Calculated properties

| compound | space group | system | theory | remark | result |
|---|---|---|---|---|---|
| bare Ta(110) | - | ordered monolayer of the sulfonic acid C12H26O3S (R-SO3H → RSO3* + ½ H2, R = dodecyl), 5.21 molecules per nm², 2 per cell | rev-vdW-DF2 | this kind of calculation missed its lab check | SAM thickness (uncoated surface's top atom to molecules' top atom, H atoms excluded) 17.0 Å |
| α-Al2O3 | R-3c, no. 167 | Na_Al, charge +1, spin 3/2, about C3 symmetry, nucleus: Na with 6 O at 2.12 to 2.23 Å, part of the defect, 2.12 Å from the atom with the most spin | HSE06 | the ground state is unsure | sodium-23 electric quadrupole coupling constant eQV_zz/h 1.30 MHz; EFG asymmetry parameter η 0.00; spin-up minus spin-down electron count in the atom's Voronoi cell 0.041 electrons; integrated s spin density inside the atomic PAW sphere 0.005 electrons; PAW-sphere p spin population of the atom 0.014 electrons |
| amorphous SiO2 with 4.1 OH per nm² | - | band of the bend of OH bonded to Si (mixed with the antisymmetric Si-O stretch of O bonded to two Si; the higher in wavenumber of 2 such; one mode per cell) at the reacting site before the step O-H* + O-SiH3* → (O)2SiH2* + H2 (earlier: SiH3(NiPr2) binds at O-H and loses NiPr2 as HNiPr2), 1.5 nm² cell | rev-vdW-DF2 | such values missed their lab check in r2SCAN+rVV10; one small patch, and a learned potential made the glass | ω_harm 1108 cm-1 |
| the reaction HCOOH* → COOH* + H* on Rh(211) precovered with 1.7 (Cp) per nm² | - | 1.78 nm² cell | harmonic transition-state theory on rev-vdW-DF2 | this method missed its lab check on clean surfaces' barriers; the barrier may be too high, as the path starts above the reactants' lowest state; the layer rearranges into a higher form than its reference, and a lower one may exist; the search may have missed a lower arrangement of the layer; any barrier to entering the layer is left out; the saddle is mainly another motion than the bond's breaking | log10 of the unblocked reaction probability per gas-surface encounter at 300 °C (no blocking by the layer) -0.1 |
| bare Ir(111) surface | - | ordered monolayer of the carboxylic acid C3H6O2 (R-COOH → RCOO* + ½ H2, R = ethyl), 5.24 molecules per square nanometre, with 1 in the computational cell | BEEF-vdW on rev-vdW-DF2 geometries | not checked against measurements | φ (uncoated substrate) 5.72 eV |
| indium gallium oxide (amorphous, 1 In per 1 Ga) | - | O atom (bonded to 2 In and 1 Ga; 3.78 Å from the defect) at an O vacancy (charge +2; the missing O was bonded to 3 In and 1 Ga; nearest metals In at 2.3 Å, Ga at 2.4 Å, In at 2.6 Å, In at 2.8 Å and In at 3.8 Å) | r2SCAN | such values missed their lab check; a learned potential made the glass | electric quadrupole coupling constant C_Q of the O-17 nucleus 5.26 MHz; EFG asymmetry parameter η 0.04 |
| amorphous In-Ga oxide (In:Ga = 3:1) | - | O atom (bonded to 4 In; 3.37 Å from the defect) at an O vacancy holding two H (charge 0; as two H on metals; the missing O was bonded to 3 In and 1 Ga; nearest metals Ga at 2.1 Å, In at 2.2 Å, In at 2.2 Å, In at 2.3 Å and In at 3.6 Å) | HSE06 on r²SCAN geometries | such values missed their lab check; a learned potential made the glass | electric quadrupole coupling constant C_Q of the O-17 nucleus -1.96 MHz |
| interfacial Si vacancy (V_Si) at SiO2/Si(001), model 3 | - | 4.9 Å on the Si side of interface 1, site bonded to 4 Si atoms | TASK | one site in one model; a nearby site is lower; a lower state of another sort isn't counted; a broken-symmetry spin state; the same calculation in HSE06 missed its lab check | thermodynamic charge-state transition energy (0/-1) from the top of the silicon valence band 0.50 eV |
| a shorted capacitor of wurtzite Al0.67Sc0.33N (0001) between Ti-ended TiN(111) electrodes | - | 8 cation planes thick, ordered alloy with zigzag chains of the rarer cation, rock-salt TiN strained to fit the film, abrupt single-domain model, with 1/3 N removed and 1/3 O added for each outermost cation at its top interface, polarized away from the top interface, planes counted from the interface that the polarization points away from | r²SCAN+rVV10 | not checked against measurements; the electrode is strained by up to 5.6% | out-of-plane polar displacement of cations relative to anions in cation layer 2 0.55 Å; out-of-plane polar displacement of cations relative to anions in cation layer 3 0.54 Å; out-of-plane polar displacement of cations relative to anions in cation layer 4 0.55 Å; out-of-plane polar displacement of cations relative to anions in cation layer 5 0.55 Å; out-of-plane polar displacement of cations relative to anions in cation layer 6 0.55 Å; out-of-plane polar displacement of cations relative to anions in cation layer 7 0.54 Å |
| Al3Zr | I4/mmm, no. 139 | isolated 0.71 nm thick (110) slab, D023 structure, 5 atomic layers, both faces Al-terminated, 300 K, current along [1-10], by projection on atomic spheres | r2SCAN | - | proportion of the total ballistic conductance G_bal in atomic plane 1 from the top (a plane of aluminum) 9.2 %; relative contribution of atomic layer 2 from the top (aluminum and zirconium) to the ballistic conductance 37.6 %; proportion of the total ballistic conductance G_bal in atomic plane 3 from the top (a plane of aluminum) 6.4 % |
| bare (010) surface of NiSi (space group Pnma, b < a and b < c) | - | surface Ni atom (bonded to H and 5 Si, and to Si of the adsorbate; 0.2 Å above the adsorbate-free surface's top heavy atom) beside intact adsorbed SiH2(NEt2)2, adsorbed at a surface density of 0.44 × 10¹⁴ per cm² | RPBE ΔSCF on r²SCAN+rVV10 geometries | its lab check passed, but had no case like this; the thin slab distorts; the surface is metastable, as it has a lower form; its calibration, in a metal, may not carry over | binding energy of the Ni 2p3/2 photoemission line (zero at the Fermi level, calibrated using one measured line) 853.18 eV |
| AlN | - | nearest-neighbor Ca_Al–Zr_Al pair, charge -1, spin 1/2, about Cs symmetry, nucleus: Al with 4 N at 1.87 to 1.92 Å, 3.0 Å from the atom with the most spin | DD-PBE0 on HSE06 geometries | - | ²⁷Al nuclear quadrupole coupling constant (NQCC) -2.73 MHz; spin-up minus spin-down electron count in the atom's Voronoi cell 0.018 electrons |
| gas-phase dissociative ionization e⁻ + YCp2H → YCp2 + H⁺ + 2 e⁻ | - | - | B2GP-PLYP-D3(BJ)//ωB97X-D3(BJ) | not checked against measurements | thermodynamic threshold (T = 0 K) 16.71 eV |
| surface formed by adsorbing HBr on bare rutile SnO2(110) at an areal density of 7.0 nm⁻² | - | removal of one surface atom as H2O(g), A = 1.29 nm² per surface cell | RPBE//r²SCAN+rVV10 | not checked against measurements; a rebuilt layer, which a real surface needn't reach; an upper bound; sensitive to the slab's thickness | removal energy of the most easily removed site found, with surface species providing any ligands 0.23 eV |
| shorted metal-ferroelectric-metal structure of Pca2_1 HfO2(001) with W(110) as top and bottom electrodes | - | 8 cation planes thick, bcc W strained to fit the film, abrupt single-domain model, polarization counted from cubic fluorite, with 1 O removed for each outermost cation at its top interface, polarized away from the top interface | r²SCAN+rVV10 | not checked against measurements | Pz(film center)/Pz(bulk) 109 % |
| a bilayer of GaSe-type Ga2SSe (Se-Ga-Ga-S from the bottom) on PtSe2 with its upper layer shifted 1/6 of the cell's long diagonal from AbC CbbC stacking | - | sites lettered from the bottom, anions in capitals, strained to a common lattice, AbC AccA is at 1/3 | r²SCAN+rVV10 | not checked against measurements | energy relative to AbC AccA stacking 46.00 meV per unit cell; van der Waals gap (distance between facing atomic planes) 3.605 Å; potential step ΔV (upper minus lower vacuum) -112.5 mV |
| bare Cu(100) surface | - | ordered monolayer of the carboxylic acid C12H25NO2 (R-COOH → RCOO* + ½ H2, R = 11-aminoundecyl), 4.51 molecules per square nanometre, with 2 in the computational cell | BEEF-vdW on rev-vdW-DF2 geometries | not checked against measurements | energy change per molecule on reaction of the gas with the uncoated surface (negative if energy is released) -1.55 eV; φ (uncoated substrate) 4.73 eV |
| bilayer of H-WSeTe (Se-W-Te from the bottom) on H-WSeTe (Te-W-Se from the bottom) in AbA AcA stacking | - | stacking notation starts at the bottom, capitals mark anions | LDA | not checked against measurements | energy difference ΔE with respect to the AbA BaB stacking order 78.09 meV per unit cell; van der Waals gap (distance between facing atomic planes) 3.730 Å |
| zinc-blende GaAs | F-43m | Co on Ga's site, charge -1, spin 3/2, about Td symmetry, nucleus: As with 4 Ga at 2.45 to 2.46 Å, 10.12 Å from the atom with the most spin, mean of 12 alike | DD-PBE0 on HSE06 geometries | the isotropic part lacks core polarization | A_iso(⁷⁵As) 2.24 MHz; ⁷⁵As anisotropic HFCC (A∥ − A_iso)/2 0.26 MHz |
| Co substituting for Si at the (112)[1-10] symmetric tilt grain boundary in C11b WSi2 | - | substituting on the most open Si site, one solute atom per 0.82 nm² | r2SCAN | not checked against measurements | E_seg vs. substitutional solute in bulk WSi2 (E_seg < 0: segregation favored) -0.37 eV |
| bare RuAl(110) | - | ordered monolayer of the phosphonic acid C2H7O3P (R-PO(OH)2 → RPO3H* + ½ H2, R = ethyl), 3.19 molecules per nm², 2 per cell | r²SCAN+rVV10 on rev-vdW-DF2 geometries | not checked against measurements; r2SCAN+rVV10's magnetism here may be an artefact | energy change per molecule on reaction of the gas with the uncoated surface (negative if energy is released) -2.18 eV; φ (uncoated substrate) 4.82 eV |
| single Co adatom on Ag(111) with both in-plane lattice constants reduced by 3% | - | - | RPBE | not checked against measurements | lowest hopping diffusion barrier 0.034 eV |
| a Si vacancy with 2 N in place of 2 C beside it near the interface of SiO2 on the polar faces of 4H-SiC | - | 3.2 Å into the 4H-SiC from interface 1, the Si face, (0001), of 4H-SiC against SiO2 | r2SCAN | one site in one model; a broken-symmetry spin state; the same calculation in HSE06 missed its lab check | thermodynamic transition level ε(0/-1) relative to the 4H-SiC valence band maximum 1.01 eV |
| CuAu-I ordered InGaAs2 | - | In_As, ordered phase of the alloy, minimum-energy defect configuration at each q | HSE06 | the spin is unsure; not checked against measurements | defect level E(+1/0) − Ev, hydrostatic strain with ΔV/V₀ = -1.5% 0.162 eV; defect level E(+1/0) − Ev, hydrostatic strain with ΔV/V₀ = +1.5% 0.223 eV; (+1/0) charge transition level above the VBM at +2% biaxial strain in the (001) plane 0.416 eV; ε(+1/0) − E_VBM for the lowest-energy orientation under uniaxial stress along tetragonal [100] at -1% strain 0.080 eV; ε(+1/0) − E_VBM for the lowest-energy orientation under uniaxial stress along tetragonal [100] at +1% strain 0.198 eV |